Computed values

Task: estimate the HSE06 hybrid DFT result for MnCu5Ge2 [Amm2] (remark: not the ground state).
Answer: total magnetic moment per atom 0.55 μB per atom

Q: What does PBEsol+SOC give for the (001) surface of VCr2 [I4/mmm] (4.3 Å film) (remark: doubtful)?
A: The total magnetic moment per atom is 1.15 μB per atom.

Task: estimate the HSE06 hybrid DFT result for URh2Ge2 [P4/nmm] (remark: not the ground state).
Answer: total magnetic moment per atom 0.49 μB per atom

Task: estimate the HSE06 hybrid DFT result for the (101) Fe6Co2N surface [I4/mmm] (4.1 Å thick).
Answer: total magnetic moment per atom 2.53 μB per atom

Task: estimate the r2SCAN meta-GGA result for a (001) film of RuNiSi (about 10 Å thick (on the ordered crystal's own axes), with Co for the outermost Ni).
Answer: total magnetic moment per atom 0.31 μB per atom

Task: estimate the DFT (PBEsol) result for the (0001) surface of TaNb2Co9 [R-3m] (18.5 Å film).
Answer: total magnetic moment per atom 0.25 μB per atom

Task: estimate the r2SCAN meta-GGA result for a (11-20) slab of Fe (iron) [P6/mmm] (7.6 Å thick).
Answer: total magnetic moment per atom 2.84 μB per atom

Task: estimate the r²SCAN+D3(BJ) result for a sheet of Hf3VSe6Te2 [Pm] (1 layer).
Answer: total magnetic moment per atom 0.11 μB per atom

Q: What does DFT (PBEsol) give for the (101) CoNi5 surface [P4/mmm] (4.8 Å thick)?
A: The total magnetic moment per atom is 0.92 μB per atom.

Task: estimate the HSE06 hybrid DFT result for GdPdSn [P-62m].
Answer: total magnetic moment per atom 2.40 μB per atom

Q: What does DFT-LDA give for the (100) TaFeSi surface [Pnma] (12.2 Å thick) (remark: doubtful: the result may owe much to the strain of another method's geometry)?
A: The total magnetic moment per atom is 0.15 μB per atom.

Task: estimate the r2SCAN meta-GGA result for the (001) CrSbSe surface [P2_13] (12.6 Å thick).
Answer: total magnetic moment per atom 1.00 μB per atom

Task: estimate the HSE12s result for a film with its surfaces parallel to the (010) planes of SrNiF4 (≈7-Å-thick layer with the outermost F substituted by H, indices in the ordered crystal's lattice basis).
Answer: total magnetic moment per atom 0.33 μB per atom

Q: What does DFT (PBEsol) give for a (001) slab of CeNbO4 (cerium niobate) [I4_1/a] (11.2 Å thick)?
A: The total magnetic moment per atom is 0.17 μB per atom.

Q: What does r2SCAN meta-GGA give for MgMn2F6 [R-3]?
A: The total magnetic moment per atom is 1.11 μB per atom.

Task: estimate the HSE06 hybrid DFT result for the (110) TaNbCrRu surface [P4mm] (4.4 Å thick).
Answer: total magnetic moment per atom 0.53 μB per atom

Task: estimate the SOGGA result for the (110) Rh2NiGe surface [Fm-3m] (6.2 Å thick).
Answer: total magnetic moment per atom 0.33 μB per atom

Q: What does r2SCAN meta-GGA give for CsK3NiO4 [Cm]?
A: The total magnetic moment per atom is 0.22 μB per atom.

Task: estimate the r2SCAN meta-GGA result for infinite-layer CaFeO2 [P4/mmm].
Answer: total magnetic moment per atom 1.00 μB per atom

Task: estimate the HSE06 hybrid DFT result for the (010) surface of MnFe3Co2 [Cmmm] (11.9 Å film).
Answer: total magnetic moment per atom 2.65 μB per atom

Task: estimate the r2SCAN meta-GGA result for the (100) surface of Fe2PtNi [I4/mmm] (5.5 Å film).
Answer: total magnetic moment per atom 1.87 μB per atom

Task: estimate the r2SCAN meta-GGA result for UPAs [P4/nmm].
Answer: total magnetic moment per atom 0.51 μB per atom

Q: What does DFT (PBEsol) give for Mn4PSbAs2 [Cm]?
A: The total magnetic moment per atom is 0.76 μB per atom.

Task: estimate the optPBE-vdW result for Mn4PdPtNi6 [C2/m].
Answer: total magnetic moment per atom 1.45 μB per atom